First-principles data

| Compound | Space group | System | Theory | Total spin moment per cell [μ_B] | Maximum spin magnetic moment on a single atom [μ_B] |
|---|---|---|---|---|---|
| Tl2PdBr4 | P4/mmm | neutral Br vacancy, 28-atom cell | PBEsol | 1 | 0.523 |
| InPS3Se | P1 | Cl-on-S substitution (site 2 of 3), site fraction 1/18 | SOGGA11 | 1 | 0.213 |